Computed values

formula & symmetry & case & method & remark & result \\
\hline
wurtzite GaN & P63mc & Os on Ga's site, in its lowest form at each charge & DD-r2SCAN & not checked against measurements & lowest principal value of the elastic dipole (positive if it expands the crystal) (charge 0) 1.3 eV; middle principal value of the elastic dipole (positive if it expands the crystal) (charge 0) 4.5 eV; highest principal value of the elastic dipole (positive if it expands the crystal) (charge 0) 10.3 eV \\
diamond cubic Si & - & indium–selenium defect pair (In$_{\mathrm{Si}}$–Se$_{\mathrm{Si}}$), charge-state-specific ground-state geometry & DD-r2SCAN & - & lowest principal value of the elastic dipole (positive if it expands the crystal) (charge +1, Fermi level at the valence band top) 8.9 eV; middle principal value of the elastic dipole (positive if it expands the crystal) (charge +1, Fermi level at the valence band top) 10.4 eV; highest principal value of the elastic dipole (positive if it expands the crystal) (charge +1, Fermi level at the valence band top) 10.4 eV \\
CuAu-type In$_{0.5}$Ga$_{0.5}$As & - & iridium incorporated on the gallium sublattice (Ir$_{\mathrm{Ga}}$), ordered alloy, lowest-energy configuration for each charge state & DD-r2SCAN & the spin is unsure; not checked against measurements & lowest principal value of the elastic dipole (positive if it expands the crystal) (charge 0) -4.6 eV; middle principal value of the elastic dipole (positive if it expands the crystal) (charge 0) 0.3 eV; highest principal value of the elastic dipole (positive if it expands the crystal) (charge 0) 0.3 eV \\
cubic Y$_{2}$O$_{3}$ & - & calcium at an interstitial site (Ca$_{\mathrm{i}}$), at the lowest point of the migration energy curve & DFT-r2SCAN & not checked against measurements & lowest principal value of the elastic dipole (positive if it expands the crystal) (charge +2, Fermi level at the valence band top) 9.1 eV; middle principal value of the elastic dipole (positive if it expands the crystal) (charge +2, Fermi level at the valence band top) 9.1 eV; highest principal value of the elastic dipole (positive if it expands the crystal) (charge +2, Fermi level at the valence band top) 11.2 eV \\
m-HfO$_{2}$ & - & aluminum–lanthanum defect pair (Al$_{\mathrm{Hf}}$–La$_{\mathrm{Hf}}$), charge-state-specific ground-state geometry & DFT-HSE06 & not checked against measurements & lowest principal value of the elastic dipole (positive if it expands the crystal) (charge -2, Fermi level at the valence band top) 0.5 eV; middle principal value of the elastic dipole (positive if it expands the crystal) (charge -2, Fermi level at the valence band top) 9.3 eV; highest principal value of the elastic dipole (positive if it expands the crystal) (charge -2, Fermi level at the valence band top) 24.8 eV \\
α-quartz SiO$_{2}$ & - & carbon–sodium defect pair (C$_{\mathrm{O}}$–Na$_{\mathrm{i}}$), charge-state-specific ground-state geometry & DFT-HSE06 & the supercell may bias an open shell's anisotropy; not checked against measurements & lowest principal value of the elastic dipole (positive if it expands the crystal) (charge 0) 0.4 eV; middle principal value of the elastic dipole (positive if it expands the crystal) (charge 0) 5.5 eV; highest principal value of the elastic dipole (positive if it expands the crystal) (charge 0) 8.2 eV \\
zinc-blende GaAs & F$\bar{4}$3m & nitrogen–tin defect pair (N$_{\mathrm{As}}$–Sn$_{\mathrm{Ga}}$), charge-state-specific ground-state geometry & DFT-HSE06 & - & lowest principal value of the elastic dipole (positive if it expands the crystal) (charge 0) -9.0 eV; middle principal value of the elastic dipole (positive if it expands the crystal) (charge 0) -9.0 eV; highest principal value of the elastic dipole (positive if it expands the crystal) (charge 0) -1.8 eV \\
monoclinic ZrO2 & P21/c & C on O's site next to Ti on Zr's site, in its lowest form at each charge & DD-r2SCAN & not checked against measurements & lowest principal value of the elastic dipole (positive if it expands the crystal) (charge +4, Fermi level at the valence band top) -1.4 eV; middle principal value of the elastic dipole (positive if it expands the crystal) (charge +4, Fermi level at the valence band top) 15.3 eV; highest principal value of the elastic dipole (positive if it expands the crystal) (charge +4, Fermi level at the valence band top) 19.1 eV \\
orthorhombic Si$_{2}$N$_{2}$O & Cmc2$_{1}$ & nitrogen–vacancy defect pair (N$_{\mathrm{O}}$–V$_{\mathrm{O}}$), charge-state-specific ground-state geometry & DD-r2SCAN & not checked against measurements & lowest principal value of the elastic dipole (positive if it expands the crystal) (charge +1, Fermi level at the valence band top) 5.2 eV; middle principal value of the elastic dipole (positive if it expands the crystal) (charge +1, Fermi level at the valence band top) 7.4 eV; highest principal value of the elastic dipole (positive if it expands the crystal) (charge +1, Fermi level at the valence band top) 9.2 eV \\
sphalerite (ZnS) & - & aluminum–vacancy defect pair (Al$_{\mathrm{Zn}}$–V$_{\mathrm{S}}$), charge-state-specific ground-state geometry & DFT-r2SCAN & the pair may not be bound; not checked against measurements & lowest principal value of the elastic dipole (positive if it expands the crystal) (charge +1, Fermi level at the valence band top) -7.9 eV; middle principal value of the elastic dipole (positive if it expands the crystal) (charge +1, Fermi level at the valence band top) -1.1 eV; highest principal value of the elastic dipole (positive if it expands the crystal) (charge +1, Fermi level at the valence band top) -0.6 eV \\
rhombohedral LaAlO3 & R-3c & Hf on Al's site next to a vacancy of La, in its lowest form at each charge & DFT-HSE06 & rough, as the host's stress is far from linear; the supercell may bias an open shell's anisotropy; not checked against measurements & lowest principal value of the elastic dipole (positive if it expands the crystal) (charge -1, Fermi level at the valence band top) 6.7 eV; middle principal value of the elastic dipole (positive if it expands the crystal) (charge -1, Fermi level at the valence band top) 23.1 eV; highest principal value of the elastic dipole (positive if it expands the crystal) (charge -1, Fermi level at the valence band top) 23.9 eV \\
hexagonal La$_{2}$O$_{3}$ & - & boron at an interstitial site (B$_{\mathrm{i}}$), at the lowest point of the migration energy curve & DFT-PBEsol & a rival form or path lies close; the supercell may bias an open shell's anisotropy; not checked against measurements & lowest principal value of the elastic dipole (positive if it expands the crystal) (charge -1, Fermi level at the valence band top) 14.8 eV; middle principal value of the elastic dipole (positive if it expands the crystal) (charge -1, Fermi level at the valence band top) 18.1 eV; highest principal value of the elastic dipole (positive if it expands the crystal) (charge -1, Fermi level at the valence band top) 19.3 eV \\
β-Ga$_{2}$O$_{3}$ & - & calcium–fluorine defect pair (Ca$_{\mathrm{Ga}}$–F$_{\mathrm{O}}$), charge-state-specific ground-state geometry & DFT-HSE06 & the supercell may bias an open shell's anisotropy; not checked against measurements & lowest principal value of the elastic dipole (positive if it expands the crystal) (charge +1, Fermi level at the valence band top) 12.6 eV; middle principal value of the elastic dipole (positive if it expands the crystal) (charge +1, Fermi level at the valence band top) 17.1 eV; highest principal value of the elastic dipole (positive if it expands the crystal) (charge +1, Fermi level at the valence band top) 18.2 eV \\
rutile GeO2 & P42/mnm & interstitial Au, in the lowest form on its migration path & DFT-HSE06 & not checked against measurements & lowest principal value of the elastic dipole (positive if it expands the crystal) (charge +1, Fermi level at the valence band top) 32.2 eV; middle principal value of the elastic dipole (positive if it expands the crystal) (charge +1, Fermi level at the valence band top) 41.7 eV; highest principal value of the elastic dipole (positive if it expands the crystal) (charge +1, Fermi level at the valence band top) 43.2 eV \\
cubic Pt & Fm$\bar{3}$m & tin–vacancy pair (Sn$_{\mathrm{Pt}}$–V$_{\mathrm{Pt}}$), at the lowest point of the migration energy curve & RPBE & the same calculation in PBEsol missed its lab check & lowest principal value of the elastic dipole (positive if it expands the crystal) -5.1 eV; middle principal value of the elastic dipole (positive if it expands the crystal) -3.1 eV; highest principal value of the elastic dipole (positive if it expands the crystal) -2.9 eV \\
CaF2 & Fm-3m & Y on Ca's site next to a vacancy of F, in its lowest form at each charge & DFT-r2SCAN & the supercell may bias an open shell's anisotropy; not checked against measurements & lowest principal value of the elastic dipole (positive if it expands the crystal) (charge -1, Fermi level at the valence band top) 4.7 eV; middle principal value of the elastic dipole (positive if it expands the crystal) (charge -1, Fermi level at the valence band top) 4.8 eV; highest principal value of the elastic dipole (positive if it expands the crystal) (charge -1, Fermi level at the valence band top) 5.3 eV \\
BN & F-43m & interstitial Ar, in the lowest form on its migration path & DFT-PBEsol & a rival form or path lies close; not checked against measurements & lowest principal value of the elastic dipole (positive if it expands the crystal) (charge 0) 18.3 eV; middle principal value of the elastic dipole (positive if it expands the crystal) (charge 0) 18.3 eV; highest principal value of the elastic dipole (positive if it expands the crystal) (charge 0) 99.6 eV \\
sphalerite ZnSe & - & arsenic incorporated on the selenium sublattice (As$_{\mathrm{Se}}$), charge-state-specific ground-state geometry & DFT-r2SCAN & not checked against measurements & lowest principal value of the elastic dipole (positive if it expands the crystal) (charge 0) -2.9 eV; middle principal value of the elastic dipole (positive if it expands the crystal) (charge 0) 1.6 eV; highest principal value of the elastic dipole (positive if it expands the crystal) (charge 0) 1.6 eV \\
wurtzite ZnO & P6$_{3}$mc & aluminum–nitrogen defect pair (Al$_{\mathrm{Zn}}$–N$_{\mathrm{O}}$), charge-state-specific ground-state geometry & HSEsol & not checked against measurements & lowest principal value of the elastic dipole (positive if it expands the crystal) (charge 0) -3.2 eV; middle principal value of the elastic dipole (positive if it expands the crystal) (charge 0) -3.0 eV; highest principal value of the elastic dipole (positive if it expands the crystal) (charge 0) -2.8 eV \\
MgO & Fm-3m & B on Mg's site next to Li on Mg's site, in its lowest form at each charge & DD-r2SCAN & the supercell may bias an open shell's anisotropy; not checked against measurements & lowest principal value of the elastic dipole (positive if it expands the crystal) (charge +1, Fermi level at the valence band top) -1.1 eV; middle principal value of the elastic dipole (positive if it expands the crystal) (charge +1, Fermi level at the valence band top) -0.1 eV; highest principal value of the elastic dipole (positive if it expands the crystal) (charge +1, Fermi level at the valence band top) 7.2 eV \\
alpha-Al$_{2}$O$_{3}$ & - & fluorine–zirconium defect pair (F$_{\mathrm{O}}$–Zr$_{\mathrm{Al}}$), charge-state-specific ground-state geometry & DD-r2SCAN & the spin is unsure; not checked against measurements & lowest principal value of the elastic dipole (positive if it expands the crystal) (charge 0) 16.9 eV; middle principal value of the elastic dipole (positive if it expands the crystal) (charge 0) 23.7 eV; highest principal value of the elastic dipole (positive if it expands the crystal) (charge 0) 42.1 eV \\
diamond-cubic Ge & - & bismuth–indium defect pair (Bi$_{\mathrm{Ge}}$–In$_{\mathrm{Ge}}$), charge-state-specific ground-state geometry & DD-r2SCAN & - & lowest principal value of the elastic dipole (positive if it expands the crystal) (charge 0) 11.6 eV; middle principal value of the elastic dipole (positive if it expands the crystal) (charge 0) 12.8 eV; highest principal value of the elastic dipole (positive if it expands the crystal) (charge 0) 12.8 eV \\
cubic InP & F$\bar{4}$3m & beryllium–vacancy defect pair (Be$_{\mathrm{In}}$–V$_{\mathrm{In}}$), at the lowest point of the migration energy curve & DFT-PBEsol & the pair may not be bound; the same calculation in r2SCAN missed its lab check & lowest principal value of the elastic dipole (positive if it expands the crystal) (charge -4, Fermi level at the valence band top) -20.6 eV; middle principal value of the elastic dipole (positive if it expands the crystal) (charge -4, Fermi level at the valence band top) -20.0 eV; highest principal value of the elastic dipole (positive if it expands the crystal) (charge -4, Fermi level at the valence band top) -18.3 eV \\
cubic diamond (C) & - & boron–germanium defect pair (B$_{\mathrm{C}}$–Ge$_{\mathrm{C}}$), charge-state-specific ground-state geometry & DFT-HSE06 & - & lowest principal value of the elastic dipole (positive if it expands the crystal) (charge +1, Fermi level at the valence band top) 21.4 eV; middle principal value of the elastic dipole (positive if it expands the crystal) (charge +1, Fermi level at the valence band top) 41.2 eV; highest principal value of the elastic dipole (positive if it expands the crystal) (charge +1, Fermi level at the valence band top) 41.2 eV \\
zinc-blende CdTe & - & vacancy–hydrogen defect pair (V$_{\mathrm{Te}}$–H$_{\mathrm{i}}$), charge-state-specific ground-state geometry & DFT-r2SCAN & the pair may not be bound; not checked against measurements & lowest principal value of the elastic dipole (positive if it expands the crystal) (charge +3, Fermi level at the valence band top) 14.4 eV; middle principal value of the elastic dipole (positive if it expands the crystal) (charge +3, Fermi level at the valence band top) 15.7 eV; highest principal value of the elastic dipole (positive if it expands the crystal) (charge +3, Fermi level at the valence band top) 15.9 eV \\
ordered Hf$_{0.5}$Zr$_{0.5}$O$_{2}$ & Pc & tantalum–oxygen defect pair (Ta$_{\mathrm{Hf}}$–O$_{\mathrm{i}}$), ordered alloy, lowest-energy configuration for each charge state & DFT-HSE06 & the supercell may bias an open shell's anisotropy; not checked against measurements & lowest principal value of the elastic dipole (positive if it expands the crystal) (charge -2, Fermi level at the valence band top) 0.8 eV; middle principal value of the elastic dipole (positive if it expands the crystal) (charge -2, Fermi level at the valence band top) 4.9 eV; highest principal value of the elastic dipole (positive if it expands the crystal) (charge -2, Fermi level at the valence band top) 17.6 eV \\
rutile SnO2 & P42/mnm & Pt on Sn's site, in its lowest form at each charge & DFT-HSE06 & not checked against measurements & lowest principal value of the elastic dipole (positive if it expands the crystal) (charge 0) -5.7 eV; middle principal value of the elastic dipole (positive if it expands the crystal) (charge 0) -4.5 eV; highest principal value of the elastic dipole (positive if it expands the crystal) (charge 0) -4.4 eV \\
C-type Sc$_{2}$O$_{3}$ & - & nitrogen–nitrogen defect pair (N$_{\mathrm{O}}$–N$_{\mathrm{O}}$), charge-state-specific ground-state geometry & DFT-HSE06 & the supercell may bias an open shell's anisotropy; not checked against measurements & lowest principal value of the elastic dipole (positive if it expands the crystal) (charge +1, Fermi level at the valence band top) -3.9 eV; middle principal value of the elastic dipole (positive if it expands the crystal) (charge +1, Fermi level at the valence band top) 2.8 eV; highest principal value of the elastic dipole (positive if it expands the crystal) (charge +1, Fermi level at the valence band top) 11.4 eV \\
wurtzite BeO & - & chlorine–vacancy defect pair (Cl$_{\mathrm{O}}$–V$_{\mathrm{O}}$), at the lowest point of the migration energy curve & DFT-r2SCAN & the pair may not be bound; a rival form or path lies close; not checked against measurements & lowest principal value of the elastic dipole (positive if it expands the crystal) (charge +3, Fermi level at the valence band top) 20.4 eV; middle principal value of the elastic dipole (positive if it expands the crystal) (charge +3, Fermi level at the valence band top) 20.9 eV; highest principal value of the elastic dipole (positive if it expands the crystal) (charge +3, Fermi level at the valence band top) 36.4 eV \\
θ-CuAl$_{2}$ & - & yttrium incorporated on the copper sublattice (Y$_{\mathrm{Cu}}$) & DFT-r2SCAN & not checked against measurements & lowest principal value of the elastic dipole (positive if it expands the crystal) 14.1 eV; middle principal value of the elastic dipole (positive if it expands the crystal) 17.0 eV; highest principal value of the elastic dipole (positive if it expands the crystal) 30.0 eV \\
4H-SiC & - & magnesium–hydrogen defect pair (Mg$_{\mathrm{Si}}$–H$_{\mathrm{i}}$), charge-state-specific ground-state geometry & DD-r2SCAN & not checked against measurements & lowest principal value of the elastic dipole (positive if it expands the crystal) (charge 0) 10.2 eV; middle principal value of the elastic dipole (positive if it expands the crystal) (charge 0) 14.3 eV; highest principal value of the elastic dipole (positive if it expands the crystal) (charge 0) 19.0 eV \\
wurtzite AlN & P6$_{3}$mc & carbon–scandium defect pair (C$_{\mathrm{N}}$–Sc$_{\mathrm{Al}}$), charge-state-specific ground-state geometry & DFT-r2SCAN & not checked against measurements & lowest principal value of the elastic dipole (positive if it expands the crystal) (charge +3, Fermi level at the valence band top) 10.3 eV; middle principal value of the elastic dipole (positive if it expands the crystal) (charge +3, Fermi level at the valence band top) 11.3 eV; highest principal value of the elastic dipole (positive if it expands the crystal) (charge +3, Fermi level at the valence band top) 34.7 eV \\